We ran transition-state theory on optB88-vdW//r²SCAN+rVV10 on the reaction Ru(PhEt)(Et-chd) → Ru(PhEt)* + Et-chd (Ru(PhEt)(Et-chd) = (1-ethyl-1,4-cyclohexadiene)(ethylbenzene)ruthenium) at a full inhibitor layer of trimethoxy(propyl)silane (bound by Si(nPr)(OMe)3 + H* → SiC5H13O2* + CH4O; 2.8 per nm²) on a-SiO2 (4.1 OH/nm²) (10 Pa gas pressure, 1.45 nm² cell) (remark: not checked against measurements; crowded by its periodic images; from a constrained structure, not a true saddle; one patch of a glass that a learned potential made; the slab has a lower form; with estimated vibrations) and found that its log10 of the rate constant of the reaction from the adsorbed state in s⁻¹ (250 °C) is -43.8. When the reaction O-H* + HfCp2Cl2 → O-Hf(C5H5)2Cl* + HCl (HfCp2Cl2 = dichlorobis(cyclopentadienyl)hafnium) at a full inhibitor layer of butanethiol (bound by BuSH + OH* → C4H9S* + H2O; 3.3 per nm²) on a-HfO2 (6.7 OH/nm²) (10 Pa gas pressure, 1.19 nm² cell) is calculated with transition-state theory on rev-vdW-DF2//r²SCAN+rVV10 (remark: not checked against measurements; from a constrained structure, not a true saddle; one patch of a glass that a learned potential made; the products lie above the transition state; the top may be a constrained point on the way into the layer; with estimated vibrations), the log10 of the rate constant of the reaction from the adsorbed state in s⁻¹ (250 °C) is -5.1. We ran transition-state theory on HSE06-D3(BJ)//r²SCAN+rVV10 on the reaction N-[C4H8O]* + Ru(EtCp)2 → N-Ru(EtCp)* + [C4H8O]EtCp* (Ru(EtCp)2 = bis(ethylcyclopentadienyl)ruthenium) at a full inhibitor layer of butanal (bound by butanal → C4H8O*; 0.9 per nm²) on amorphous Si3N4 with 4.3 NH2 and 4.3 NH per nm² (1.16 nm² cell, gas at 10 Pa) (remark: not checked against measurements; a structure isn't fully relaxed; from a constrained structure, not a true saddle; its edge-sharing tetrahedra may be unusually reactive; one patch of a glass that a learned potential made; the slab has a lower form; with estimated vibrations) and found that its log10 of the rate constant of the reaction from the adsorbed state in s⁻¹ (250 °C) is -47.5. When the reaction [C11H19O2]* + Ru(tmm)(CO)3 → [C11H19O2]Ru(tmm)(CO)2* + CO (Ru(tmm)(CO)3 = tricarbonyl(trimethylenemethane)ruthenium) at a full inhibitor layer of 2,2,6,6-tetramethyl-3,5-heptanedione (enol) (bound by Hthd → C11H19O2* + ½ H2; 1.9 per nm²) on Ru(0001) (clean surface) (10 Pa gas pressure, 1.57 nm² cell) is calculated with transition-state theory on optB88-vdW//r²SCAN+rVV10 (remark: not checked against measurements; an unconfirmed saddle; with estimated vibrations), the log10 of the rate constant of the reaction from the adsorbed state in s⁻¹ (250 °C) is -5.5. We ran transition-state theory on HSE06-D3(BJ)//r²SCAN+rVV10 on the reaction Ru(dmbd)(CO)2* + H2 → RuH(CO)2(dmbd·H)* on Al2O3 (amorphous, 7.2 OH/nm²) with the adsorbate from Ru(dmbd)(CO)3 → Ru(dmbd)(CO)2* + CO (10 Pa gas pressure, 1.11 nm² cell) (remark: not checked against measurements; a higher saddle may lie on the way; an unconfirmed saddle; from a constrained structure, not a true saddle; one patch of a glass that a learned potential made; the slab has a lower form) and found that its log10 of the rate constant of the reaction from the adsorbed state in s⁻¹ (250 °C) is 1.4. We ran transition-state theory on optB88-vdW//r²SCAN+rVV10 on the reaction [CH2O]* + HfI4 → I* + [CH2O]HfI3* at a full inhibitor layer of trimethoxy(propyl)silane (bound by Si(nPr)(OMe)3 → SiC5H13O2* + CH2O* + ½ H2; 2.0 per nm²) on W(110) (clean surface) (10 Pa gas pressure, 1.48 nm² cell) (remark: not checked against measurements; from a constrained structure, not a true saddle; the true top may be higher; with estimated vibrations) and found that its log10 of the rate constant of the reaction from the adsorbed state in s⁻¹ (250 °C) is 3.9.